We ran HSE06 on r2SCAN+rVV10 geometries on polar orthorhombic (Pca21) HfO2 with Si on 3.12% of the cation sites (stress-free, one quasi-random Hf31SiO64 cell, uniform polarization reversal with oxygen crossing the cation planes, through Pbcm) (remark: not checked against measurements) and found that its ferroelectric switching barrier is 209.4 meV per formula unit.

When Mg-substituted polar orthorhombic ZrO2 with Mg on 3.12% of cation sites and 1.56% of the O sites vacant to compensate it ((111) epitaxial film, biaxial strain of -2%, alloy modelled by one Zr31MgO63 SQS, spatially uniform switching via a tetragonal structure) is calculated with r2SCAN (remark: not checked against measurements; probably an upper bound), the ferroelectric switching barrier is 25.5 meV per formula unit.

We ran LDA on zinc- and molybdenum-codoped wurtzite AlN, with 12.5% and 4.17% of cation sites occupied, respectively (stress-free, one Al40Zn6Mo2N48 SQS, homogeneous ferroelectric reversal along the path through the layered-hexagonal nonpolar reference) (remark: not checked against measurements; a structure has almost no gap, so the k-mesh may be too coarse) and found that its ferroelectric switching barrier is 155.3 meV per formula unit and its end-point energy difference of the switching path (final minus initial) at fixed dopant arrangement is 4.6 meV per formula unit.

When polar orthorhombic (Pca21) ZrO2 with Ge on 6.25% of the cation sites ((001) film at +1% biaxial strain, one quasi-random Zr30Ge2O64 cell, uniform polarization reversal with oxygen crossing the cation planes, through Pbcm) is calculated with LDA (remark: not checked against measurements), the ferroelectric switching barrier is 146.8 meV per formula unit, the end-point energy difference of the switching path (final minus initial) at fixed dopant arrangement is 0.4 meV per formula unit and the Ps along c (ΔP/2) is 76.4 μC/cm².

We ran HSE06 on r2SCAN+rVV10 geometries on w-GaN:B with B at 16.7% of cation sites ((0001) epitaxial film, -2% biaxial strain, alloy modeled by one Ga40B8N48 SQS, polarization reversal of 48 formula units along the lowest path found without constraints) (remark: not checked against measurements) and found that its ferroelectric switching barrier is 106.9 meV per formula unit.

We ran HSE06 on r2SCAN+rVV10 geometries on cerium-doped Hf0.25Zr0.75O2 in the polar Pca2_1 phase, Ce on 3.12% of cation sites (stress-free, single Zr24Hf7CeO64 special quasirandom structure, lowest-barrier path found without constraints for polarization reversal in 32 formula units) (remark: not checked against measurements; its saddle is one of uniform reversal) and found that its ferroelectric switching barrier is 42.4 meV per formula unit.

When polar orthorhombic (Pca21) Hf0.5Zr0.5O2 with Ge on 6.25% of the cation sites and uncompensated vacancies on 1.56% of the O sites (stress-free, one quasi-random Hf15Zr15Ge2O63 cell, uniform polarization reversal through the tetragonal structure) is calculated with r2SCAN (remark: not checked against measurements; the tetragonal structure is distorted), the ferroelectric switching barrier is 35.5 meV per formula unit, the end-point energy difference of the switching path (final minus initial) at fixed dopant arrangement is 21.3 meV per formula unit and the Ps along c (ΔP/2) is 41.2 μC/cm².

When Pca2_1 HfO2:(Gd,Ge) with 12.5% Gd and 6.25% Ge on the cation sublattice and 3.12% charge-compensating V_O on the O sublattice (σ = 0, Hf26Gd4Ge2O62 SQS (one configuration), homogeneous P reversal through Pbcm, O anions traversing the metal planes) is calculated with HSE06 on r2SCAN+rVV10 geometries (remark: not checked against measurements; includes an atom's hop to another site), the ferroelectric switching barrier is 202.9 meV per formula unit.

When Ba-substituted polar orthorhombic ZrO2 with Ba on 3.12% of cation sites and 1.56% of the O sites vacant to compensate it (at zero stress, one Zr31BaO63 SQS realization, spatially uniform switching, roles of polar and spacer layers exchanged) is calculated with HSE06 on r2SCAN+rVV10 geometries (remark: not checked against measurements), the ferroelectric switching barrier is 47.5 meV per formula unit.

We ran r2SCAN on polar orthorhombic (Pca2_1) ZrO2, Ce on 6.25% of cation sites, dopants filling adjacent cation planes in turn, planes normal to the polar phase's c axis (Zr30Ce2O64 simulation cell under stress-free conditions, homogeneous 180° switching with the roles of the ferroelectric and spacer layers reversed) (remark: not checked against measurements) and found that its ferroelectric switching barrier is 29.3 meV per formula unit, its end-point energy difference of the switching path (final minus initial) at fixed dopant arrangement is -0.7 meV per formula unit and its Ps along c (ΔP/2) is 48.6 μC/cm².

When cerium-doped Hf0.5Zr0.5O2 in the polar Pca2_1 phase, Ce on 3.12% of cation sites (at zero stress, one Zr16Hf15CeO64 SQS realization, spatially uniform switching, roles of polar and spacer layers exchanged) is calculated with PBEsol (remark: not checked against measurements; another path to the same state is lower), the ferroelectric switching barrier is 92.7 meV per formula unit.

When w-Al0.83Sc0.17N:Lu with Lu at 4.17% of cation sites (stress-free, one Al38Sc8Lu2N48 SQS, homogeneous ferroelectric reversal along the path through the layered-hexagonal nonpolar reference) is calculated with HSE06 on r2SCAN+rVV10 geometries (remark: not checked against measurements), the ferroelectric switching barrier is 149.5 meV per formula unit.

We ran r2SCAN on w-Al0.75Sc0.25N:La with La at 8.33% of cation sites ((0001) epitaxial film, -2% biaxial strain, alloy modeled by one Al32Sc12La4N48 SQS, polarization reversal of 48 formula units along the lowest path found without constraints) (remark: not checked against measurements) and found that its ferroelectric switching barrier is 59.8 meV per formula unit.

We ran r2SCAN+rVV10 on polar orthorhombic (Pca21) HfO2 ((101) film, -1% biaxial strain, homogeneous switching with exchange of the polar and spacer layers) (remark: not checked against measurements) and found that its ferroelectric switching barrier is 64.7 meV per formula unit, its Ps along c (ΔP/2) is 56.1 μC/cm² and its spontaneous polarization Ps perpendicular to the film plane is 40.7 μC/cm².

When In-substituted polar orthorhombic HfO2 with In on 18.8% of cation sites and 4.69% of the O sites vacant to compensate it (stress-free, single Hf26In6O61 special quasirandom structure, lowest-barrier path found without constraints for polarization reversal in 32 formula units) is calculated with r2SCAN (remark: not checked against measurements), the ferroelectric switching barrier is 44.8 meV per formula unit.

When Bi-substituted polar orthorhombic ZrO2 with Bi on 6.25% of cation sites and 1.56% of the O sites vacant to compensate it (stress-free, single Zr30Bi2O63 special quasirandom structure, collective polarization reversal through the nonpolar tetragonal intermediate) is calculated with PBEsol (remark: not checked against measurements), the ferroelectric switching barrier is 48.5 meV per formula unit, the end-point energy difference of the switching path (final minus initial) at fixed dopant arrangement is 37.5 meV per formula unit and the Ps along c (ΔP/2) is 47.6 μC/cm².

We ran HSE06 on r2SCAN+rVV10 geometries on w-Al0.75Sc0.25N:Y with Y at 16.7% of cation sites ((0001) epitaxial film, -2% biaxial strain, alloy modeled by one Al28Sc12Y8N48 SQS, polarization reversal of 48 formula units along the lowest path found without constraints) (remark: not checked against measurements) and found that its ferroelectric switching barrier is 46.1 meV per formula unit.

We ran PBEsol on Sr-substituted polar orthorhombic Hf0.5Zr0.5O2 with Sr on 3.12% of cation sites and 1.56% of the O sites vacant to compensate it (σ = 0, Zr16Hf15SrO63 SQS (one configuration), homogeneous P reversal through Pbcm, O anions traversing the metal planes) (remark: not checked against measurements) and found that its ferroelectric switching barrier is 148.1 meV per formula unit, its end-point energy difference of the switching path (final minus initial) at fixed dopant arrangement is 0.6 meV per formula unit and its Ps along c (ΔP/2) is 65.1 μC/cm².

We ran HSE06 on r2SCAN+rVV10 geometries on w-AlN:La with La at 8.33% of cation sites ((0001) epitaxial film, +1% biaxial strain, alloy modeled by one Al44La4N48 SQS, polarization reversal of 48 formula units along the lowest path found without constraints) (remark: not checked against measurements) and found that its ferroelectric switching barrier is 53.4 meV per formula unit.

We ran LDA on polar orthorhombic (Pca21) Hf0.5Zr0.5O2 (+1% biaxially strained (001) film, disorder represented by a single Hf16Zr16O64 SQS, concerted polarization flip, polar and spacer layers exchanging roles) (remark: not checked against measurements) and found that its ferroelectric switching barrier is 60.7 meV per formula unit and its Ps along c (ΔP/2) is 53.7 μC/cm².

We ran r2SCAN on germanium-doped Hf0.5Zr0.5O2 in the polar Pca2_1 phase, Ge on 6.25% of cation sites ((001) epitaxial film, biaxial strain of 0%, alloy modelled by one Hf15Zr15Ge2O64 SQS, spatially uniform switching via a tetragonal structure) (remark: not checked against measurements; the tetragonal structure is distorted) and found that its ferroelectric switching barrier is 32.1 meV per formula unit, its end-point energy difference of the switching path (final minus initial) at fixed dopant arrangement is 9.8 meV per formula unit and its Ps along c (ΔP/2) is 42.0 μC/cm².

When w-Al0.75Sc0.25N:Ga with Ga at 8.33% of cation sites ((0001) film, -3% biaxial strain, Al32Sc12Ga4N48 SQS cell, homogeneous polarization switching via the h-BN-like structure) is calculated with r2SCAN (remark: not checked against measurements), the ferroelectric switching barrier is 555.7 meV per formula unit and the end-point energy difference of the switching path (final minus initial) at fixed dopant arrangement is 5.6 meV per formula unit.

We ran PBEsol on w-Ga0.75Sc0.25N:Lu with Lu at 2.08% of cation sites (stress-free, single Ga35Sc12LuN48 special quasirandom structure, lowest-barrier path found without constraints for polarization reversal in 48 formula units) (remark: not checked against measurements) and found that its ferroelectric switching barrier is 84.7 meV per formula unit.

We ran r2SCAN+rVV10 on w-GaN:Gd with Gd at 16.7% of cation sites (stress-free, single Ga40Gd8N48 special quasirandom structure, lowest-barrier path found without constraints for polarization reversal in 48 formula units) (remark: not checked against measurements) and found that its ferroelectric switching barrier is 90.2 meV per formula unit.

When Lu,Ta-codoped polar orthorhombic HfO2 (Pca2₁) with 12.5% Lu and 12.5% Ta on the cation sites (at zero stress, one Hf24Lu4Ta4O64 SQS realization, spatially uniform switching, roles of polar and spacer layers exchanged) is calculated with HSE06 on r2SCAN+rVV10 geometries (remark: not checked against measurements; may be too low, as this method's own top may lie elsewhere; another path to the same state is lower), the ferroelectric switching barrier is 29.7 meV per formula unit.

We ran PBEsol on polar orthorhombic (Pca21) Hf0.5Zr0.5O2 with Y on 6.25% of the cation sites and compensating vacancies on 1.56% of the O sites (stress-free, one quasi-random Hf15Zr15Y2O63 cell, uniform polarization reversal through the tetragonal structure) (remark: not checked against measurements) and found that its ferroelectric switching barrier is 43.9 meV per formula unit, its end-point energy difference of the switching path (final minus initial) at fixed dopant arrangement is 14.9 meV per formula unit and its Ps along c (ΔP/2) is 49.4 μC/cm².

When wurtzite Al0.75Sc0.25N with Ga on 16.7% of the cation sites ((0001) film at -2% biaxial strain, one quasi-random Al28Sc12Ga8N48 cell, lowest unconstrained path found for polarization reversal in 48 formula units) is calculated with r2SCAN+rVV10 (remark: not checked against measurements), the ferroelectric switching barrier is 89.6 meV per formula unit.

When w-AlN:Lu with Lu at 16.7% of cation sites ((0001) film, +3% biaxial strain, Al40Lu8N48 SQS cell, homogeneous polarization switching via the h-BN-like structure) is calculated with r2SCAN+rVV10 (remark: not checked against measurements), the ferroelectric switching barrier is 192.1 meV per formula unit, the end-point energy difference of the switching path (final minus initial) at fixed dopant arrangement is 1.3 meV per formula unit and the Ps along c (ΔP/2) is 105.5 μC/cm².

We ran HSE06 on r2SCAN+rVV10 geometries on cerium-doped HfO2 in the polar Pca2_1 phase, Ce on 6.25% of cation sites ((111) epitaxial film, +2% biaxial strain, alloy modeled by one Hf30Ce2O64 SQS, polarization reversal of 32 formula units along the lowest path found without constraints) (remark: not checked against measurements; the saddle is unconfirmed) and found that its ferroelectric switching barrier is 38.2 meV per formula unit.

We ran r2SCAN+rVV10 on polar orthorhombic (Pca21) HfO2 with Si on 6.25% of the cation sites and uncompensated vacancies on 1.56% of the O sites (stress-free, one quasi-random Hf30Si2O63 cell, uniform polarization reversal with oxygen crossing the cation planes, through Pbcm) (remark: not checked against measurements) and found that its ferroelectric switching barrier is 190.7 meV per formula unit, its end-point energy difference of the switching path (final minus initial) at fixed dopant arrangement is 22.8 meV per formula unit and its Ps along c (ΔP/2) is 79.2 μC/cm².

When Al,Ta-codoped polar orthorhombic Hf0.5Zr0.5O2 (Pca2₁) with 6.25% Al and 6.25% Ta on the cation sites (σ = 0, Hf14Zr14Al2Ta2O64 SQS (one configuration), homogeneous P reversal through Pbcm, O anions traversing the metal planes) is calculated with PBEsol (remark: not checked against measurements), the ferroelectric switching barrier is 144.0 meV per formula unit, the end-point energy difference of the switching path (final minus initial) at fixed dopant arrangement is 2.9 meV per formula unit and the Ps along c (ΔP/2) is 73.5 μC/cm².

When polar orthorhombic (Pca21) HfO2 with Si on 6.25% of the cation sites ((001) film at -3% biaxial strain, one quasi-random Hf30Si2O64 cell, uniform polarization reversal through the tetragonal structure) is calculated with HSE06 on r2SCAN+rVV10 geometries (remark: not checked against measurements; the tetragonal structure is distorted), the ferroelectric switching barrier is 94.0 meV per formula unit.